Calculated properties

We ran r2SCAN on AuRhZn2 in P4/mmm and found that its states at the Fermi level per eV per atom of its element (Rh 4d) is 0.62, its states at the Fermi level per eV per atom of its element (Au 5d) is 0.049 and its states at the Fermi level per eV per atom of its element (Zn 3d) is 0.008.
When LiO4RbTe in I-4 is calculated with HSE06, the calculated band gap is 4.96 eV.
When Br5ClCs2Nb in I4mm is calculated with r2SCAN+rVV10, the net magnetic moment is 0.00 μB/atom.
We ran r2SCAN on MnN2Sr in P2_1/c and found that its bulk over shear modulus is 3.33, its longitudinal sound speed is 5.12 km/s, its transverse sound speed is 2.37 km/s, its mean sound speed is 2.67 km/s, its Debye temperature is 326 K and its minimum lattice thermal conductivity is 0.93 W/(m K).
We ran r2SCAN on CCrV in Fdd2 and found that its log moment slope with log volume is 6.43 and its hydrostatic bulk modulus is 182 GPa.
When CsP2S7Sc in C2 is calculated with r2SCAN+rVV10, the energy above hull is 0.0 meV/atom, the cohesive energy is 4.07 eV/atom and the density is 2.74 g/cm³.
When HfNiPtAl in F-43m is calculated with r2SCAN, the formation energy is -0.86 eV/atom.
When BaPRbS4 in Pnma is calculated with r2SCAN+rVV10, the electron mass (along b) is 0.56 m_e, the electron mass (along c) is 0.72 m_e and the electron mass (along a) is 0.99 m_e.
We ran r2SCAN on In2Na2S6Zr in C2/m and found that its mean Bader basin volume (Na) is 9.5 Å³, its mean Bader basin volume (In) is 14.9 Å³, its mean Bader basin volume (Zr) is 12.4 Å³ and its mean Bader basin volume (S) is 31.1 Å³.
When CoFe3Y2 in R-3m is calculated with r2SCAN, the wavelength (dip in reflectance) is 400 nm and the reflectance (dip in reflectance) is 49 %.
We ran HSE06 on Cu2MnS3SeSn in Cm and found that its calculated least direct gap is 1.22 eV and its calculated band gap with spin-orbit coupling is 1.22 eV.
We ran r2SCAN+U on LiNiO4Pa in Imma and found that its energy above hull is 128 meV/atom, its density is 6.72 g/cm³ and its formation energy with spin-orbit coupling is -2.741 eV/atom.
When Ag5Pd3 in Cmmm is calculated with r2SCAN, the reflectance (450 nm) is 49 %, the reflectance (550 nm) is 53 %, the reflectance (633 nm) is 57 % and the reflectance (650 nm) is 58 %.
We ran r2SCAN+rVV10 on Ga6GeTe10 in C2 and found that its mean Bader charge (Ga) is 0.68 e, its mean Bader charge (Ge) is 0.48 e and its mean Bader charge (Te) is -0.45 e.
When Ac2LiO6Tc in P2_1/c is calculated with r2SCAN shifted to the HSE06 gap, the refractive index at 589 nm (at 53° from b) is 0.19, the refractive index at 589 nm (at 25° from c) is 1.22 and the refractive index at 589 nm (at 45° from b) is 2.40.
When Ir5La2Zn5 in Pmmm is calculated with r2SCAN, the resistivity times mean free path along worst axis is 24.9 ×10⁻¹⁶ Ω m².
We ran HSE06 on Mg2O8Ta2Ti in C2/c and found that its calculated least direct gap is 1.49 eV and its calculated band gap with spin-orbit coupling is 1.40 eV.
We ran HSE06 on CrF6In3 in P4/mnc and found that its calculated least direct gap is 3.25 eV.
We ran r2SCAN on Y2MgZn4Al3 in P-4m2 and found that its interband ε2 (0.5 eV) is 44, its interband ε2 (0.75 eV) is 24, its interband ε2 (1 eV) is 20, its interband ε2 (1.25 eV) is 22, its interband ε2 (1.5 eV) is 23 and its interband ε2 (2 eV) is 25.
When Ge4Pd4Y3 in Immm is calculated with r2SCAN, the unscreened plasma energy of free electrons is 4.04 eV, the least unscreened plasma energy over polarisations is 3.79 eV, the lowest plasmon is 14.88 eV, the plasmonic quality −ε1/ε2 at 633 nm is 0.25, the sunlight absorbed by an opaque piece is 44 % and the daylight through a 10 nm film is 46 %.
We ran r2SCAN on Zr2Si in P-62m and found that its calculated band gap is 0.00 eV. Experimentally, Zr2Si (tetragonal, I4/mcm) has a band gap of 0 eV (metallic, no gap).
When Na5LuMo4O16 in I41/a is calculated with r2SCAN, the mean electron effective mass is 4.20 m_e.
We ran r2SCAN+rVV10 on Cl4Cs6Po in Cmcm and found that its mean Bader charge (Cs) is 0.81 e, its mean Bader charge (Po) is -1.42 e and its mean Bader charge (Cl) is -0.86 e.
When AgCl8Na2Sb in P2/m is calculated with r2SCAN+rVV10, the field gradient Vzz (Na) is 0.93 ×10²¹ V/m², the field gradient's asymmetry (Na) is 0.10, the quadrupole coupling size (Na) is 2.35 MHz, the highest NQR line (Na) is 1.18 MHz, the field gradient Vzz (Ag) is -16.6 ×10²¹ V/m² and the field gradient's asymmetry (Ag) is 0.45.
When PaRb2Sc2Te6 in C2/m is calculated with r2SCAN+rVV10, the distance to the next valence band of its spin is 0.89 eV and the distance to the valence top of the other spin is 0.76 eV.
When VFeCoNi in Pmmm is calculated with r2SCAN, the site moments (V) is -1.49 μB, the site moments (Fe) is 2.53 μB, the site moments (Co) is 1.23 μB and the site moments (Ni) is 0.05 μB.
We ran r2SCAN on O12S3ZnZr in R3c and found that its electrons per atom (filled shells, Zn 3d) is 10, its band centre from the valence band top (filled shells, Zn 3d) is -3.37 eV, its electrons per atom (filled shells, Zr 4d) is 1.8, its band centre from the valence band top (filled shells, Zr 4d) is -4.62 eV, its electrons per atom (filled shells, S 3p) is 1.2 and its band centre from the valence band top (filled shells, S 3p) is -6.29 eV.
When IrRu in P-6m2 is calculated with r2SCAN, the mean Bader charge (Ru) is 0.20 e and the mean Bader charge (Ir) is -0.20 e.
When BaTe5U2 in I4/mcm is calculated with r2SCAN+rVV10, the bulk over shear modulus is 1.83, the longitudinal sound speed is 3.02 km/s, the transverse sound speed is 1.70 km/s, the mean sound speed is 1.89 km/s, the Debye temperature is 176 K and the minimum lattice thermal conductivity is 0.35 W/(m K).
When PdC8O2N2H10I2 in P-1 is calculated with r2SCAN+rVV10, the field gradient Vzz (N) is -4.40 ×10²¹ V/m², the field gradient's asymmetry (N) is 0.26, the quadrupole coupling size (N) is 2.17 MHz, the highest NQR line (N) is 1.77 MHz, the field gradient Vzz (O) is 13.6 ×10²¹ V/m² and the field gradient's asymmetry (O) is 0.07.
We ran r2SCAN with spin–orbit coupling on Cd3Cl7Rb in C2/m and found that its valence spin splitting is 0.00 meV, its valence spin splitting coefficient α is 0.00 eV Å, its conduction spin splitting is 0.00 meV and its conduction spin splitting coefficient α is 0.00 eV Å.
When BrCl3V2 in C2/m is calculated with r2SCAN+U+rVV10, the net magnetic moment is 0.00 μB/atom.